Formula; Case; Functional; Remark; E_seg at the most stable segregation site, relative to an interstitial site in bulk Ir (negative if bound) [eV]
N at the fcc Ir Σ9 (114)[1-10] symmetric tilt GB; one solute atom per 1.25 nm²; r²SCAN; this method missed its lab check; -1.55
C at the Ir/TiN coincidence phase boundary with (111) planes facing each other and Ti-terminated TiN; one solute atom per 1.02 nm², matched at 16:13 surface cells, rotated by 13.9°, TiN strained by 0.8% and 0.8%; PBEsol; "not checked against measurements; an idealized interface, with no sites tried inside the TiN"; -2.19
H segregant at the O-terminated Ir(111)/SiO2(0001) coincidence interface (SiO2 as α-quartz); one solute atom per 0.83 nm², matched at 13:4 surface cells, rotated by 13.9°, SiO2 strained by -0.4% and -0.4%; r²SCAN; "not checked against measurements; an idealized interface, with no sites tried inside the SiO2; the partner has distorted"; -2.37